Computed values

DFT-LDA gives CaYZn2Ge2 (P-3m1) (on the lattice of CaYCu2Ge2) a density of states N(E) averaged over approximately E$_{F}$ ± 0.2 eV of 0.375 states/eV per atom.
r2SCAN meta-GGA predicts that Ag$_{5}$Cu$_{3}$ (P4/mmm) (+0.75% uniaxial strain along [110]) has a cell parameter a of 2.883 Å, a c of 14.57 Å, a volumetric mass density of 10.01 g/cc, a mean nearest-neighbour distance of 2.671 Å, a shortest Ag–neighbor distance in the first coordination shell of 2.683 Å and a maximum distance from Ag to its first-shell neighbors of 3.128 Å.